Q: What does r2SCAN give for Na₂UO₄ (sodium monouranate) [Cmmm, #65]?
A: The electrons per atom (filled shells, U 6d) is 1.7, the band centre from the valence band top (filled shells, U 6d) is -3.18 eV, the electrons per atom (filled shells, U 5f) is 2.5, the band centre from the valence band top (filled shells, U 5f) is -1.73 eV, the electrons per atom (filled shells, O 2p) is 4.7 and the band centre from the valence band top (filled shells, O 2p) is -2.05 eV.

Task: estimate the r2SCAN result for Ti₃Pd₂Al₃ [Immm, #71].
Answer: electrons per atom (filled shells, Ti 3d) 2.9, band centre from the Fermi level (filled shells, Ti 3d) -1.72 eV, electrons per atom (filled shells, Pd 4d) 9.3, band centre from the Fermi level (filled shells, Pd 4d) -3.88 eV, electrons per atom (filled shells, Al 3p) 2.4 and band centre from the Fermi level (filled shells, Al 3p) -3.10 eV

Q: What does r2SCAN give for Cu₇Al [Fm3̄m, #225]?
A: The electrons per atom (filled shells, Cu 3d) is 9.8, the band centre from the Fermi level (filled shells, Cu 3d) is -3.22 eV, the electrons per atom (filled shells, Al 3p) is 2.9 and the band centre from the Fermi level (filled shells, Al 3p) is -4.17 eV.

Task: estimate the r2SCAN result for NiRh₂Te₄ [C2/m, #12].
Answer: electrons per atom (filled shells, Ni 3d) 8.9, band centre from the Fermi level (filled shells, Ni 3d) -2.04 eV, electrons per atom (filled shells, Rh 4d) 8.4, band centre from the Fermi level (filled shells, Rh 4d) -2.82 eV, electrons per atom (filled shells, Te 5s) 1.8 and band centre from the Fermi level (filled shells, Te 5s) -12.08 eV

Task: estimate the r2SCAN result for Rb₃AlH₆ [Fm3̄m, #225].
Answer: electrons per atom (filled shells, Rb 4p) 6.0, band centre from the valence band top (filled shells, Rb 4p) -10.81 eV, electrons per atom (filled shells, Al 3p) 2.2, band centre from the valence band top (filled shells, Al 3p) -2.24 eV, electrons per atom (filled shells, H 1s) 1.4 and band centre from the valence band top (filled shells, H 1s) -1.61 eV

Task: estimate the r2SCAN+rVV10 result for C₁₂H₁₆N₆O₂₀Zn [P1̄, #2].
Answer: electrons per atom (filled shells, Zn 3d) 10, band centre from the valence band top (filled shells, Zn 3d) -3.74 eV, electrons per atom (filled shells, C 2p) 2.4, band centre from the valence band top (filled shells, C 2p) -5.14 eV, electrons per atom (filled shells, O 2p) 4.6 and band centre from the valence band top (filled shells, O 2p) -3.82 eV

Q: What does r2SCAN give for FeCuGe₄ [I4/mcm, #140]?
A: The electrons per atom (filled shells, Ge 4p) is 2.7 and the band centre from the Fermi level (filled shells, Ge 4p) is -4.23 eV.

Q: What does r2SCAN give for Sr₂Au₄GeSi₃ [P4̄m2, #115]?
A: The electrons per atom (filled shells, Si 3p) is 3.3 and the band centre from the Fermi level (filled shells, Si 3p) is -3.32 eV.

Q: What does r2SCAN give for YCoAl [P6̄2m, #189]?
A: The electrons per atom (filled shells, Y 4d) is 2.2, the band centre from the Fermi level (filled shells, Y 4d) is -2.14 eV, the electrons per atom (filled shells, Co 3d) is 7.9, the band centre from the Fermi level (filled shells, Co 3d) is -1.71 eV, the electrons per atom (filled shells, Al 3p) is 2.3 and the band centre from the Fermi level (filled shells, Al 3p) is -2.64 eV.

Task: estimate the r2SCAN result for Nb2RuB2 [Immm].
Answer: electrons per atom (filled shells, Nb 4d) 4.1, band centre from the Fermi level (filled shells, Nb 4d) -2.84 eV, electrons per atom (filled shells, Ru 4d) 7.1, band centre from the Fermi level (filled shells, Ru 4d) -3.38 eV, electrons per atom (filled shells, B 2p) 2.5 and band centre from the Fermi level (filled shells, B 2p) -4.09 eV

Task: estimate the r2SCAN+rVV10 result for C₁₂H₁₀CoN₆O₆ [P2₁/c, #14].
Answer: electrons per atom (filled shells, Co 3d) 7.2, band centre from the valence band top (filled shells, Co 3d) -1.76 eV, electrons per atom (filled shells, C 2p) 2.3, band centre from the valence band top (filled shells, C 2p) -6.45 eV, electrons per atom (filled shells, O 2p) 4.8 and band centre from the valence band top (filled shells, O 2p) -4.96 eV

Q: What does r2SCAN+rVV10 give for Ba₂(C₂O₄)₂·7H₂O [C2/c, #15]?
A: The electrons per atom (filled shells, Ba 5p) is 6.0, the band centre from the valence band top (filled shells, Ba 5p) is -9.90 eV, the electrons per atom (filled shells, H 1s) is 0.4, the band centre from the valence band top (filled shells, H 1s) is -6.84 eV, the electrons per atom (filled shells, C 2p) is 1.9 and the band centre from the valence band top (filled shells, C 2p) is -6.02 eV.

Q: What does r2SCAN give for Ca3Mg3Zn2 [P-62m]?
A: The electrons per atom (filled shells, Zn 3d) is 10 and the band centre from the Fermi level (filled shells, Zn 3d) is -7.30 eV.

Task: estimate the r2SCAN+rVV10 result for HgGaAlSe₂S₂ [C2, #5].
Answer: electrons per atom (filled shells, Se 4p) 4.6, band centre from the valence band top (filled shells, Se 4p) -2.04 eV, electrons per atom (filled shells, S 3p) 4.7 and band centre from the valence band top (filled shells, S 3p) -2.42 eV

Q: What does r2SCAN+U give for KGdCu2F8 [I422]?
A: The electrons per atom (filled shells, K 3p) is 6.0, the band centre from the valence band top (filled shells, K 3p) is -9.26 eV, the electrons per atom (filled shells, Gd 5d) is 0.9, the band centre from the valence band top (filled shells, Gd 5d) is -2.81 eV, the electrons per atom (filled shells, Gd 4f) is 7.0 and the band centre from the valence band top (filled shells, Gd 4f) is -1.19 eV.

Q: What does r2SCAN+rVV10 give for Ni(NH₃)₄(SCN)₂ [C2/m, #12]?
A: The electrons per atom (filled shells, Ni 3d) is 8.3, the band centre from the valence band top (filled shells, Ni 3d) is -1.50 eV, the electrons per atom (filled shells, C 2p) is 2.1, the band centre from the valence band top (filled shells, C 2p) is -4.61 eV, the electrons per atom (filled shells, N 2p) is 4.1 and the band centre from the valence band top (filled shells, N 2p) is -5.50 eV.

Q: What does r2SCAN+U give for Y₂Ni₂O₇ [Fd3̄m, #227]?
A: The electrons per atom (filled shells, Y 4d) is 1.1, the band centre from the valence band top (filled shells, Y 4d) is -2.87 eV, the electrons per atom (filled shells, Ni 3d) is 8.0, the band centre from the valence band top (filled shells, Ni 3d) is -3.43 eV, the electrons per atom (filled shells, O 2p) is 4.9 and the band centre from the valence band top (filled shells, O 2p) is -2.36 eV.

Task: estimate the r2SCAN result for Ag₂SnSb [C2/m, #12].
Answer: electrons per atom (filled shells, Sb 5s) 1.8, band centre from the Fermi level (filled shells, Sb 5s) -9.24 eV, electrons per atom (filled shells, Sb 5p) 3.5 and band centre from the Fermi level (filled shells, Sb 5p) -3.09 eV

Q: What does r2SCAN give for LiAm₂RuO₆ [P2₁/c, #14]?
A: The electrons per atom (filled shells, Am 6d) is 1.2, the band centre from the valence band top (filled shells, Am 6d) is -4.60 eV, the electrons per atom (filled shells, Am 5f) is 6.1, the band centre from the valence band top (filled shells, Am 5f) is -0.94 eV, the electrons per atom (filled shells, Ru 4d) is 5.7 and the band centre from the valence band top (filled shells, Ru 4d) is -4.62 eV.

Q: What does r2SCAN give for NaPaOSe₂ [Cmcm, #63]?
A: The electrons per atom (filled shells, Se 4p) is 4.5 and the band centre from the valence band top (filled shells, Se 4p) is -1.98 eV.

Q: What does r2SCAN give for NbVNiPt [Pmmm, #47]?
A: The electrons per atom (filled shells, Pt 5d) is 8.8 and the band centre from the Fermi level (filled shells, Pt 5d) is -4.46 eV.

Task: estimate the r2SCAN+rVV10 result for Cs6InAs3 [P21/m].
Answer: electrons per atom (filled shells, Cs 5p) 5.9, band centre from the valence band top (filled shells, Cs 5p) -9.74 eV, electrons per atom (filled shells, In 5s) 1.1, band centre from the valence band top (filled shells, In 5s) -5.24 eV, electrons per atom (filled shells, In 5p) 1.9 and electrons per atom (filled shells, As 4s) 1.7

Task: estimate the r2SCAN result for Cs₂TlRhF₆ [Fm3̄m, #225].
Answer: electrons per atom (filled shells, Cs 5p) 5.9, band centre from the valence band top (filled shells, Cs 5p) -7.34 eV, electrons per atom (filled shells, Tl 6s) 1.8, band centre from the valence band top (filled shells, Tl 6s) -3.08 eV, electrons per atom (filled shells, Tl 6p) 0.4 and band centre from the valence band top (filled shells, Tl 6p) -5.53 eV

Q: What does r2SCAN give for SrAg₂InSn [Imm2, #44]?
A: The electrons per atom (filled shells, Sn 5s) is 1.5, the band centre from the Fermi level (filled shells, Sn 5s) is -7.45 eV, the electrons per atom (filled shells, Sn 5p) is 3.4 and the band centre from the Fermi level (filled shells, Sn 5p) is -2.39 eV.

Q: What does r2SCAN+U give for CoPtF6 [R-3]?
A: The electrons per atom (filled shells, Co 3d) is 7.1, the band centre from the valence band top (filled shells, Co 3d) is -2.19 eV, the electrons per atom (filled shells, Pt 5d) is 7.4, the band centre from the valence band top (filled shells, Pt 5d) is -3.46 eV, the electrons per atom (filled shells, F 2p) is 5.6 and the band centre from the valence band top (filled shells, F 2p) is -4.04 eV.

Task: estimate the r2SCAN result for Cs₂CuAsO₄ [P2₁/m, #11].
Answer: electrons per atom (filled shells, As 4p) 1.2, band centre from the valence band top (filled shells, As 4p) -5.66 eV, electrons per atom (filled shells, O 2p) 5.1 and band centre from the valence band top (filled shells, O 2p) -3.50 eV

Task: estimate the r2SCAN+rVV10 result for Sr2SnSb2 [P4/mbm].
Answer: electrons per atom (filled shells, Sb 5p) 4.1 and band centre from the Fermi level (filled shells, Sb 5p) -2.83 eV

Task: estimate the r2SCAN result for BaS₂O₇ (barium pyrosulfate) [P1̄, #2].
Answer: electrons per atom (filled shells, Ba 5p) 6.0, band centre from the valence band top (filled shells, Ba 5p) -10.39 eV, electrons per atom (filled shells, S 3p) 1.3, band centre from the valence band top (filled shells, S 3p) -6.37 eV, electrons per atom (filled shells, O 2p) 4.9 and band centre from the valence band top (filled shells, O 2p) -3.00 eV

Q: What does r2SCAN+rVV10 give for La₅PtTe₄ [I4/mmm, #139]?
A: The electrons per atom (filled shells, La 5d) is 2.1, the band centre from the Fermi level (filled shells, La 5d) is -2.82 eV, the electrons per atom (filled shells, La 4f) is 0.2, the band centre from the Fermi level (filled shells, La 4f) is -2.37 eV, the electrons per atom (filled shells, Pt 5d) is 8.9 and the band centre from the Fermi level (filled shells, Pt 5d) is -3.52 eV.

Task: estimate the r2SCAN result for Sc₄PtSnO [Cmcm, #63].
Answer: electrons per atom (filled shells, Sc 3d) 1.8, band centre from the Fermi level (filled shells, Sc 3d) -2.17 eV, electrons per atom (filled shells, Pt 5d) 9.0, band centre from the Fermi level (filled shells, Pt 5d) -3.41 eV, electrons per atom (filled shells, Sn 5s) 1.4 and band centre from the Fermi level (filled shells, Sn 5s) -7.92 eV

Q: What does r2SCAN+rVV10 give for BaAgAs [P6₃/mmc, #194]?
A: The electrons per atom (filled shells, Ba 5p) is 6.0, the band centre from the valence band top (filled shells, Ba 5p) is -13.83 eV, the electrons per atom (filled shells, Ag 4d) is 9.8, the band centre from the valence band top (filled shells, Ag 4d) is -5.17 eV, the electrons per atom (filled shells, As 4s) is 1.8 and the band centre from the valence band top (filled shells, As 4s) is -10.67 eV.

Task: estimate the r2SCAN result for Gd₂TiMoO₈ [I4̄, #82].
Answer: electrons per atom (filled shells, Gd 5d) 1.1, band centre from the valence band top (filled shells, Gd 5d) -2.88 eV, electrons per atom (filled shells, Gd 4f) 7.1, band centre from the valence band top (filled shells, Gd 4f) -2.28 eV, electrons per atom (filled shells, Ti 3d) 2.0 and band centre from the valence band top (filled shells, Ti 3d) -2.13 eV